Simulation summary

When MgZn5O6 [P3m1, No. 156] (+1.5% biaxial strain in the (10-10) plane) is calculated with PET-OMAD-S (machine-learned potential), the energy relative to the unstrained cell is 3.035 meV/atom and the mean in-plane stress, positive in tension is 2.727 GPa. We ran PBE+D3(BJ) on Al3PAs2 [P3m1, No. 156] (-1.2% biaxial strain in the (0001) plane) and found that its energy relative to the unstrained cell is 3.473 meV/atom and its mean in-plane stress, positive in tension is -2.129 GPa. When ordered Sn0.5Ge0.25Si0.25 [Pmm2, No. 25] (-0.5% uniaxial strain along [001]) is calculated with MACE-MPA-0 (machine-learned potential), the energy relative to the unstrained cell is 0.072 meV/atom and the uniaxial stress, positive in tension is -0.170 GPa. When ordered In0.4Ga0.6Sb [Imm2, No. 44] (-3.6% uniaxial strain along [100]) is calculated with r²SCAN, the energy relative to the unstrained cell is 10.17 meV/atom and the uniaxial stress, positive in tension is -2.910 GPa. We ran rev-vdW-DF2 on ScGe2SbS5 [P3m1, No. 156] (-1% biaxial strain in the (0001) plane) and found that its energy relative to the unstrained cell is 1.780 meV/atom and its mean in-plane stress, positive in tension is -1.245 GPa. We ran r²SCAN on ordered Cd0.5Zn0.5O [P3m1, No. 156] (+1.5% biaxial strain in the (0001) plane) (remark: doubtful: it includes the strain energy of another functional's geometry) and found that its energy relative to the unstrained cell is 9.553 meV/atom. When ordered Ba0.5Ca0.5FCl [P4mm, No. 99] (+1.6% uniaxial strain along [001]) is calculated with LDA, the energy relative to the unstrained cell is 0.672 meV/atom and the uniaxial stress, positive in tension is 0.816 GPa. We ran r²SCAN on Cu2ZnGeTe4 [I-4] (+0.8% biaxial strain in the (001) plane) and found that its energy relative to the unstrained cell is 0.733 meV/atom and its mean in-plane stress, positive in tension is 0.541 GPa. When ZrNbO4 [R-3m, No. 166] (-1.5% uniaxial strain along [11-20]) is calculated with PET-OMat-S (machine-learned potential), the energy relative to the unstrained cell is 2.024 meV/atom and the uniaxial stress, positive in tension is -4.014 GPa. We ran MACE-MPA-0 (machine-learned potential) on ZrCoBi [F-43m] (-1.5% uniaxial strain along [001], other dimensions held) and found that its energy relative to the unstrained cell is 3.899 meV/atom and its uniaxial stress, positive in tension is -4.269 GPa. We ran CHGNet 0.3.0 (machine-learned potential) on Cs2RuCl6 [Fm-3m, No. 225] (+1.5% uniaxial strain along [001]) and found that its energy relative to the unstrained cell is 0.170 meV/atom and its uniaxial stress, positive in tension is 0.078 GPa. We ran PET-OMat-S (machine-learned potential) on PbSiGe2 [R3m] (-3% uniaxial strain along [1-100]) and found that its energy relative to the unstrained cell is 4.588 meV/atom and its uniaxial stress, positive in tension is -1.791 GPa.